* orthorhombic LiGaF$_{4}$ (space group Cmmm): GGA-PBEsol transverse speed of sound in a polycrystal 2.953 km/s, elastic Debye temperature 444.3 K
* Zr2PtPdAl2 (space group P-6m2), on the lattice of Zr2PtPdGa2: HISS+SOC calculated band gap 0.00 eV
* Pt5Ni (space group P4/mmm): OFR2 volume 14.4 Å³/atom
* TiSnPtSe6 (space group P312): r2SCAN+rVV10 (remark: doubtful) electron effective mass 1.10 m_e
* orthorhombic ordered Si$_{0.5}$Sn$_{0.5}$ (space group Pmma): GGA-PBEsol volume 26.7 Å³/atom
* CsRbTe2 (space group Pmc21), -2% biaxial strain in the (001) plane: GGA-PBEsol energy relative to the unstrained cell 2.518 meV/atom, mean in-plane stress, positive in tension -0.530 GPa
* cubic La$_{6}$LuScO$_{2}$ (space group Fm$\bar{3}$m), +0.5% isotropic strain within the (001) plane: HISS+SOC calculated band gap 0.00 eV
* alpha-cristobalite GeO$_{2}$ (space group P4$_{1}$2$_{1}$2), biaxially strained by +3% in the (110) plane, cell otherwise fixed: PET-OMAD-S (machine-learned potential) energy relative to the unstrained cell 3.630 meV/atom, mean in-plane stress, positive in tension 1.257 GPa